[DFT (r2SCAN)] ZnAl4Sb4Te (R3m) (remark: doubtful: it includes the strain energy of another functional's geometry): enthalpy of formation = -0.31 eV/atom
[DFT-LDA] Ba2MgS2Br2 (I4/mmm): enthalpy of formation = -2.18 eV/atom
[PET-OMat-S+D3(BJ) (machine-learned potential)] tetragonal ordered Mg₀.₁₂₅Zn₀.₈₇₅Te (#121): enthalpy of formation = -0.43 eV/atom
[RPA@r2SCAN] cubic LiNbIrIn (#216) (remark: doubtful: it includes the strain energy of another functional's geometry): enthalpy of formation = -0.48 eV/atom
[DFT-LDA] rhombohedral Cr₂Ti₃Hf₂N₇ (#160) (remark: doubtful: it includes the strain energy of another functional's geometry): enthalpy of formation = -1.70 eV/atom
[r2SCAN+rVV10+SOC] monoclinic PbGeBr₄ (#10): enthalpy of formation = -0.93 eV/atom
[MS0] monoclinic Na₂ZnSnSSe₃ (#8): enthalpy of formation = -0.79 eV/atom
[rVV10] RuNi3Al4 (P4/mmm): enthalpy of formation = -0.68 eV/atom